DFT results

Calculations on tetragonal Pt₃PdCo₄ [P4mm] with DFT (PBEsol) yield a lowest Γ-point phonon frequency excluding acoustic modes (imaginary reported as negative) of 60.93 cm-1.

With LAK, we obtain for hexagonal RbKHgSb [P-6m2] a density of states within about 0.2 eV of the Fermi energy of 0.564 states/eV per atom.